DFT results

PBE0-D3(BJ) gives the gas-phase reaction Zr(NMe2)(OMe)3 → Zr(NMe2)(OMe)2 + OMe a Zr-O distance to the leaving ligand in the reactant of 1.933 Å, a total Wiberg-Mayer bond order to the leaving ligand of 0.93, a relaxed force constant of the bond that breaks of 353 N/m, a Bader charge on the leaving ligand in the reactant of -0.67 e and an electronic dissociation energy to unrelaxed fragments of 492 kJ/mol. PBE0-D3(BJ) predicts that the gas-phase reaction ZrCl3(OEt) → ZrCl3 + OEt has a Zr-O distance to the leaving ligand in the reactant of 1.861 Å, a total Wiberg-Mayer bond order to the leaving ligand of 1.18, a relaxed force constant of the bond that breaks of 468 N/m, a Bader charge on the leaving ligand in the reactant of -0.54 e and an electronic dissociation energy to unrelaxed fragments of 511 kJ/mol. PBE0-D3(BJ) predicts that the gas-phase reaction Zr(OH)(OMe)3 → Zr(OMe)3 + OH has a Zr-O distance to the leaving ligand in the reactant of 1.933 Å, a total Wiberg-Mayer bond order to the leaving ligand of 0.95, a relaxed force constant of the bond that breaks of 285 N/m, a Bader charge on the leaving ligand in the reactant of -0.69 e and an electronic dissociation energy to unrelaxed fragments of 541 kJ/mol.